Computed values

1. a-GeS2, reaction S-S + CH3OH → S-OCH3 + H-S of one molecule with one S-S bond, at one 2.05 Å bond picked as typical, with the attacked S bonded to 1 S and 1 Ge, and the leaving S to 1 S and 1 Ge at an angle of 101° to the bond, in the product: r2SCAN+rVV10 (remark: a learned potential made the glass) distance from the attacked S to the leaving S 3.61 Å, distance from the attacked S to the molecule's O 1.65 Å, distance from the molecule's O to the transferred H 2.54 Å, distance from the leaving S to the transferred H 1.35 Å